Computed values

According to LAK on r2SCAN geometries, an O atom (bonded to 2 In and 1 Ga; to 2 In, 1 Ga and 1 Zn without the defect; 3.50 Å from the defect) at interstitial H (charge -1; as a hydroxyl; nearest metals Ga at 2.4 Å, Ga at 2.5 Å, In at 2.6 Å, Ga at 2.7 Å and In at 2.9 Å) in amorphous indium gallium zinc oxide with an atomic ratio of In:Ga:Zn = 1:4:1 (remark: such values missed their lab check; a learned potential made the glass; metals trap two of the electrons, and in HSE06 such forms are almost never as stable as charge +1; includes a lasting rearrangement of the glass) has a ¹⁷O quadrupolar coupling constant C_Q of 5.75 MHz. According to DFT-r2SCAN, an O atom (bonded to 2 In and 2 Zn at 1.95 to 2.17 Å) in amorphous indium gallium zinc oxide with an atomic ratio of In:Ga:Zn = 5:1:3 (undefected host, quenched structure no. 2) (remark: such values missed their lab check; a learned potential made the glass) has a ¹⁷O quadrupolar coupling constant C_Q of -1.80 MHz and an EFG asymmetry parameter η of 0.44. At the DFT-r2SCAN level, an O atom (bonded to 1 In, 2 Ga and 1 Zn; 2.65 Å from the defect) at interstitial H (charge -1; as H on metal; nearest metals Zn at 1.7 Å, Zn at 1.7 Å, Zn at 2.4 Å, Zn at 2.5 Å and Zn at 3.0 Å) in InGaZnO4 (amorphous, quench rate = 270 K/ps) (remark: such values missed their lab check; a learned potential made the glass; usually not the lowest form at this charge) shows a ¹⁷O quadrupolar coupling constant C_Q of -2.35 MHz and an EFG asymmetry parameter η of 0.45. At the DFT-r2SCAN level, an O atom (bonded to 4 In; to 3 In without the defect; 2.31 Å from the defect) at an O vacancy (charge +2; the missing O was bonded to 4 In; nearest metals In at 2.1 Å, In at 2.2 Å, In at 2.3 Å, In at 2.3 Å and In at 3.4 Å) in amorphous In-Zn-O with In:Zn = 5:1 (remark: such values missed their lab check; a learned potential made the glass; includes a lasting rearrangement of the glass) shows a ¹⁷O quadrupolar coupling constant C_Q of 4.33 MHz and an EFG asymmetry parameter η of 0.72. According to DFT-r2SCAN, an O atom (bonded to 1 In and 2 Zn at 1.87 to 2.09 Å) in amorphous indium gallium zinc oxide with an atomic ratio of In:Ga:Zn = 2:1:2 (undefected host, quenched structure no. 4) (remark: such values missed their lab check; a learned potential made the glass) has a ¹⁷O quadrupolar coupling constant C_Q of 4.68 MHz and an EFG asymmetry parameter η of 0.50. At the LAK on r2SCAN geometries level, an O atom (bonded to 1 In and 3 Zn; 3.83 Å from the defect) at an O vacancy (charge 0; the missing O was bonded to 2 In and 1 Ga; nearest metals In at 2.0 Å, In at 2.4 Å, Ga at 2.6 Å, Zn at 3.1 Å and In at 3.8 Å) in amorphous indium gallium zinc oxide with an atomic ratio of In:Ga:Zn = 1:1:2 (remark: such values missed their lab check; a learned potential made the glass) shows a ¹⁷O quadrupolar coupling constant C_Q of -1.45 MHz. At the DFT-r2SCAN level, an O atom (bonded to 3 Ga at 1.87 to 2.04 Å) in amorphous indium gallium zinc oxide with an atomic ratio of In:Ga:Zn = 1:3:2 (undefected host, quenched structure no. 2) (remark: such values missed their lab check; a learned potential made the glass) shows a ¹⁷O quadrupolar coupling constant C_Q of 4.52 MHz and an EFG asymmetry parameter η of 0.42. According to LAK on r2SCAN geometries, an O atom (bonded to 1 In, 1 Ga and 2 Zn at 1.88 to 2.40 Å) in amorphous In-Ga-Zn oxide (In:Ga:Zn = 2:1:1) (defect-free, quenched sample 3) (remark: such values missed their lab check; a learned potential made the glass) has a ¹⁷O quadrupolar coupling constant C_Q of 3.60 MHz. At the HSE06 on r2SCAN geometries level, an O atom (bonded to 3 In and 1 Zn; 2.91 Å from the defect) at an O vacancy (charge 0; the missing O was bonded to 2 In and 1 Zn; nearest metals In at 1.7 Å, Zn at 2.0 Å, In at 2.2 Å, In at 3.1 Å and Zn at 3.8 Å) in amorphous In-Zn oxide (In:Zn = 1:1) (remark: such values missed their lab check; a learned potential made the glass) shows a ¹⁷O quadrupolar coupling constant C_Q of 1.66 MHz. According to HSE06 on r2SCAN geometries, an O atom (bonded to 4 In; 3.24 Å from the defect) at an O vacancy holding one H (charge -1; as H on metal; the missing O was bonded to 3 In; nearest metals In at 2.0 Å, In at 2.0 Å, In at 2.2 Å, In at 3.3 Å and In at 3.8 Å) in amorphous In-Zn-O with In:Zn = 2:1 (remark: such values missed their lab check; a learned potential made the glass; the structure isn't a minimum in HSE06; it may ionize in a larger cell; metals trap two of the electrons, and in HSE06 such forms are almost never as stable as charge +1; includes a lasting rearrangement of the glass) has a ¹⁷O quadrupolar coupling constant C_Q of 2.55 MHz. According to DFT-r2SCAN, an O atom (bonded to 1 Ga and 2 Zn; 2.88 Å from the defect) at an O vacancy holding one H (charge +1; as H on metal; the missing O was bonded to 1 In and 2 Zn; nearest metals Zn at 1.9 Å, In at 2.1 Å, Zn at 2.4 Å, Zn at 3.0 Å and Zn at 3.0 Å) in amorphous indium gallium zinc oxide with an atomic ratio of In:Ga:Zn = 1:3:6 (remark: such values missed their lab check; a learned potential made the glass; the sign means little, as η is near 1) has a ¹⁷O quadrupolar coupling constant C_Q of 1.98 MHz and an EFG asymmetry parameter η of 0.93. According to DFT-r2SCAN, an O atom (bonded to 4 In; 3.80 Å from the defect) (the lower in coupling of 2 such) at interstitial H (charge -1; as a hydroxyl; nearest metals In at 2.9 Å, In at 2.9 Å, In at 2.9 Å, In at 3.0 Å and In at 3.0 Å) in amorphous In2O3 (remark: such values missed their lab check; a learned potential made the glass; it may ionize in a larger cell; metals trap two of the electrons, and in HSE06 such forms are almost never as stable as charge +1; includes a lasting rearrangement of the glass) has a ¹⁷O quadrupolar coupling constant C_Q of -2.22 MHz and an EFG asymmetry parameter η of 0.84. According to LAK on r2SCAN geometries, an O atom (bonded to 3 In and 1 Zn; 2.64 Å from the defect) at interstitial H (charge -1; as a hydroxyl; nearest metals Zn at 2.3 Å, In at 2.5 Å, In at 2.6 Å, In at 2.6 Å and In at 2.8 Å) in amorphous indium gallium zinc oxide with an atomic ratio of In:Ga:Zn = 4:1:1 (remark: such values missed their lab check; a learned potential made the glass; it may ionize in a larger cell; metals trap two of the electrons, and in HSE06 such forms are almost never as stable as charge +1) has a ¹⁷O quadrupolar coupling constant C_Q of 2.98 MHz. At the LAK on r2SCAN geometries level, an O atom (bonded to 2 In and 1 Zn at 1.94 to 2.16 Å) in amorphous In-Zn-O with In:Zn = 1:3 (undefected host, quenched structure no. 2) (remark: such values missed their lab check; a learned potential made the glass) shows a ¹⁷O quadrupolar coupling constant C_Q of 4.24 MHz. At the LAK on r2SCAN geometries level, an O atom (bonded to 1 Ga and 3 Zn; 2.72 Å from the defect) at an O vacancy holding one H (charge -1; as H on metal; the missing O was bonded to 1 In, 1 Ga and 2 Zn; nearest metals Zn at 1.6 Å, In at 1.6 Å, Zn at 2.1 Å, Zn at 2.4 Å and Ga at 2.9 Å) in amorphous In-Ga-Zn oxide (In:Ga:Zn = 1:1:4) (remark: such values missed their lab check; a learned potential made the glass; it may ionize in a larger cell; metals trap two of the electrons, and in HSE06 such forms are almost never as stable as charge +1) shows a ¹⁷O quadrupolar coupling constant C_Q of -2.55 MHz. According to r2SCAN with semicore states, an O atom (bonded to 2 In and 2 Zn at 2.04 to 2.13 Å) (the higher in coupling of 2 such) in amorphous In-Zn oxide (In:Zn = 1:2) (defect-free, quenched sample 2) (remark: such values missed their lab check; a learned potential made the glass) has a ¹⁷O quadrupolar coupling constant C_Q of 2.84 MHz.